formula & space group & system & theory & remark & result \\
\hline
H-terminated Si(111) with one H per top-layer Si atom & - & etch step (*Si)GeCl3 + Cl2(g) → *SiCl + GeCl4(g) (Cl2 breaking the last Ge-Si back bond), 1.15 nm² cell & r²SCAN+rVV10 & - & zero-point correction to the adsorption energy before reaction 0.01 eV; ZPE correction to the reaction energy (separated reactants → separated products) 0.03 eV \\
zincblende Si0.5Ge0.5 & - & Fe interstitial defect, an ordered alloy, charge 0, spin 1, about Td symmetry, nucleus: Si with 4 Ge at 2.39 to 2.40 Å, 4.61 Å from the atom with the most spin, mean of 12 alike & HSE06 hybrid DFT & the isotropic part lacks core polarization & ²⁹Si isotropic hyperfine coupling constant -2.58 MHz; ²⁹Si anisotropic hyperfine parameter b (with A∥ = a + 2b) -0.40 MHz \\
α-quartz SiO2 & P3221 & N on O's site next to interstitial F, in its lowest form at each charge & HSE06 hybrid DFT & the supercell may bias an open shell's anisotropy; not checked against measurements & slope of defect formation energy vs. (001) biaxial tensile strain, charge state +1, Fermi level at VBM -31 meV/%; rate of change of the formation energy with uniaxial-stress tensile strain along [100], q = +1, Fermi energy at the valence band edge, lowest value over orientations -20 meV/%; formation energy change per unit tensile strain under [100] uniaxial stress, highest value over orientations, q = +1, EF at the valence band maximum -7 meV/% \\
antipolar orthorhombic HfO2 (Pbca) with 3.12% of the cations replaced by Ta and 1.56% of the anions by N & - & stress-free, one quasi-random Hf31TaO63N cell & r2SCAN meta-GGA & not checked against measurements & energy referenced to the polar Pca21 structure -14.7 meV per formula unit \\
ZrPtGa & P-62c, No. 190 & r2SCAN structure & r2SCAN meta-GGA & - & ⟨vF⟩ 2.68 ×10⁵ m/s \\
IGZO & P2/m, No. 10 & Al–Zn defect pair (Al_Ga–Zn_Ga), Ga and Zn ordered in rows, charge 0, spin 1/2, about Cs symmetry, nucleus: O with 1 Al at 1.84 Å and 2 Zn at 2.09 to 2.10 Å, with the most spin & PBEsol on HSE06 geometries & - & a_iso(¹⁷O) -20.5 MHz; electron–nuclear dipolar coupling constant T for ¹⁷O (A∥ = A_iso + 2T) -64.3 MHz; nuclear quadrupole coupling constant of ¹⁷O -4.84 MHz; N↑ − N↓ in the atom's Voronoi cell 0.425 electrons \\
amorphous In-Ga-Zn oxide (In:Ga:Zn = 1:3:6) & - & O atom (bonded to 4 Zn; 3.40 Å from the defect) at an O vacancy (charge +2; the missing O was bonded to 1 Ga and 2 Zn; nearest metals Zn at 1.9 Å, Ga at 2.4 Å, Zn at 2.5 Å, Ga at 2.8 Å and Zn at 3.6 Å) & LAK on r²SCAN geometries & such values missed their lab check; a learned potential made the glass & ¹⁷O quadrupole coupling constant (C_Q) -2.54 MHz \\
reaction [Ce(H3SiO4)(H2O)7]²⁺ ⇌ [Ce(H3SiO4)(OH)(H2O)6]⁺ + H⁺ in aqueous solution & - & ligand, in any protonation state: silicate & r²SCAN-D4/SMD//B3LYP-D4 with no outer waters and a literature proton hydration energy & the same calculation in ωB97M-V/SMD missed its lab check; the method's mean absolute error on like measurements is 4.0 log units; Ce's f orbital was held fixed, which can move it by several kJ/mol & negative base-10 logarithm of the acid dissociation constant at 25 °C 9.3 \\
Mo(C6H6)2* → Mo(C6H6)* + C6H6* on Mo(110) precovered with 4.6 H atoms/nm² & - & 1.75 nm² cell & harmonic transition-state theory on rev-vdW-DF2 & this method missed its lab check on clean surfaces' barriers; a lower path, on which other bonds change too, may exist; the path may rise further; only an estimate, as no saddle converged; may be too fast, as any rise to the separated fragments isn't counted & log₁₀ of the forward rate constant kf (s⁻¹) at 200 °C 0.1; log₁₀ of the forward rate constant kf (s⁻¹) at 300 °C 2.2; log₁₀ of the forward rate constant kf (s⁻¹) at 400 °C 3.7 \\
amorphous In-Ga oxide (In:Ga = 1:2) & - & O atom (bonded to 2 In and 1 Ga; to 3 In and 1 Ga without the defect; 2.10 Å from the defect) at interstitial H (charge -1; as a hydroxyl; nearest metals Ga at 2.4 Å, In at 2.5 Å, In at 2.8 Å, Ga at 2.9 Å and Ga at 3.0 Å) & LAK on r²SCAN geometries & such values missed their lab check; a learned potential made the glass; it may ionize in a larger cell; metals trap two of the electrons, and in HSE06 such forms are almost never as stable as charge +1 & ¹⁷O quadrupole coupling constant (C_Q) 2.28 MHz \\
gaseous Mo(CO)4(PMe3) & - & name: tetracarbonyl(trimethylphosphine)molybdenum & binary-encounter-Bethe (BEB) theory on Hartree-Fock orbitals with an ωB97M-V threshold & not checked against measurements; Hartree-Fock's electronic state may differ from DFT's & total ionization cross section at an incident electron energy of 50 eV 25.7 Å²; total ionization cross section at an incident electron energy of 70 eV 27.8 Å²; total ionization cross section at an incident electron energy of 100 eV 27.5 Å²; total ionization cross section at an incident electron energy of 200 eV 22.5 Å²; total ionization cross section at an incident electron energy of 500 eV 13.5 Å²; total ionization cross section at an incident electron energy of 1000 eV 8.27 Å² \\
Pt single atom on divacancy-defective freestanding h-BN monolayer & - & - & RPBE on r²SCAN+rVV10 geometries & the same calculation in r2SCAN+rVV10 missed its lab check & −ΔE_ads at the most stable site, relative to the free atom 7.15 eV; saddle-point energy for permeation relative to the free atom -6.81 eV; energy relative to an adatom on the pristine sheet at its deepest site -6.12 eV; energy at the through-sheet saddle point with respect to an adatom on the defect-free sheet -5.78 eV \\
β-silicon nitride & - & Ga on the Si site, net spin 1 μB at charge 0 and 0 μB at charge -1 & r2SCAN meta-GGA & from an extrapolated curve; such values missed their lab check & structural relaxation energy of the q = 0 state from the atomic positions of the q = -1 state 0.43 eV; electron–phonon coupling strength (Huang–Rhys factor) in charge state 0, from the geometry of charge state -1 7.4 \\
short-circuited capacitor of tetragonal P4mm PbTiO3(001) with Ir-terminated IrAl(001) electrodes & - & 17 cation planes thick, ending in PbO, CsCl-type IrAl strained to fit the film, abrupt single-domain model, planes counted from the interface that the polarization points away from & r²SCAN+rVV10 & not checked against measurements; the electrode is strained by up to 8.3% & LDOS at EF (cation plane 1) 0.13 per eV per cation; LDOS at EF (cation plane 2) 0.041 per eV per cation; LDOS at EF (cation plane 3) 0.0046 per eV per cation; LDOS at EF (cation plane 4) 0.0013 per eV per cation; LDOS at EF (cation plane 5) 0.00012 per eV per cation; LDOS at EF (cation plane 6) 4.1e-05 per eV per cation \\
amorphous Si46N32C26H28 (SiCN:H, [H] = 21 at.%) & - & one Xe atom, at one cell's bottleneck, in a ring of 9 Si, 4 C and 5 N atoms, centred 1.3 Å from the nearest atom of the undisturbed glass, closest contact Xe to H 2.36 Å, at the transition state & r²SCAN+rVV10 & the glass is a bond-switching model & highest harmonic frequency of the guest (host atoms fixed) 170 cm⁻¹; harmonic wavenumber ν̃ of the 2nd highest guest mode in a rigid glass matrix 110 cm⁻¹ \\
the gas-phase reaction SiCl2(NH2)2 → SiCl(NH2)2 + Cl & - & - & a collision-limit estimate on PBE0-D3(BJ) & not checked against measurements & log10 of the upper limit to the high-pressure-limit rate constant (s⁻¹) at 200 °C -34.4; log10 of the upper limit to the high-pressure-limit rate constant (s⁻¹) at 300 °C -25.3; log10 of the upper limit to the high-pressure-limit rate constant (s⁻¹) at 400 °C -19.0 \\
wurtzite-structure AlN containing 8.33 at.% beryllium and 8.33 at.% tin relative to total cations & - & stress-free, one quasi-random Al40Be4Sn4N48 cell, single domain & r2SCAN meta-GGA & the same calculation in r2SCAN+rVV10 missed its lab check & piezoelectric strain constant d33 5.7 pm/V; piezoelectric strain constant d31 -2.3 pm/V; piezoelectric strain constant d15 -2.5 pm/V; effective piezoelectric coefficient d33,f of a clamped film along c 4.37 pm/V \\
amorphous HfO2 between Ti3AlC(001) electrodes & - & Al atom (bonded to 2 O at 1.82 to 1.84 Å and 4 Ti at 2.77 to 2.87 Å; in the electrode's outer plane) in a stack & PBEsol ΔSCF on r²SCAN geometries & atoms' shifts narrowly missed their lab check; one small model of the interface; the stack's own moments are left out & binding energy of the aluminum 2p core level from the Fermi energy, calibrated using one experimental line 73.06 eV \\
aqueous [Sr(H2PO4)(H2O)7]⁺ ion & - & square antiprismatic, singlet, ligand bound by 1 phosphoryl O, protonated at phosphoryl O ×2; ligand, in any protonation state: phosphate & B3LYP-D4/C-PCM with 12 explicit outer waters & - & average bond distance between Sr and the phosphoryl O of the ligand 2.593 Å; mean strontium–oxygen distance for inner-sphere water ligands 2.672 Å; number of hydrogen bonds donated to outer-sphere water molecules 13; number of hydrogen bonds accepted from outer-sphere water molecules 4 \\
antipolar orthorhombic Pbca HfO2 with 1.56% uncompensated O vacancies on the O sites & - & stress-free, Hf32O63 cell & HSE06 on r²SCAN+rVV10 geometries & not checked against measurements & energy referenced to the polar Pca21 structure -13.9 meV per formula unit \\
gas-phase ion-pair formation e⁻ + GeMe2(OMe)2 → GeMe(OMe)2⁺ + CH3⁻ + e⁻ & - & - & PBE0-D3(BJ)//ωB97X-D3(BJ) & not checked against measurements & 0 K thermochemical threshold energy 10.02 eV \\
gas-phase bond fission of SiCl4 yielding SiCl3 + Cl & - & - & CCSD(T)//ωB97X-D3(BJ) & not checked against measurements & bond dissociation energy at 0 K 4.69 eV \\
In-Ga-Zn oxide (amorphous, 5:1:6 metal atomic ratio) & - & Ga atom (bonded to 4 O; 3.18 Å from the defect) at interstitial H (charge +1; as a hydroxyl; nearest metals Zn at 2.5 Å, In at 2.6 Å, In at 2.7 Å, In at 3.1 Å and Ga at 3.2 Å) & r2SCAN meta-GGA & such values missed their lab check; a learned potential made the glass & C_Q(⁷¹Ga) 15.2 MHz; EFG asymmetry parameter η 0.33 \\
self-trapped holes (a peroxide at charge +2) in amorphous In2O3 & - & on atoms within a few Å of an O site at the top of the valence band, originally bonded to In at 2.03 Å, In at 2.07 Å, In at 2.07 Å & HISS & a learned potential made the glass; not checked against measurements, and a related check on crystals missed; a single hole may be bound too weakly; one site in one model & (2+/+) charge transition level below the CBM 1.10 eV; (+/0) charge transition level below the CBM 2.10 eV; (2+/+) charge transition level above the VBM 1.86 eV; (+/0) charge transition level above the VBM 0.86 eV \\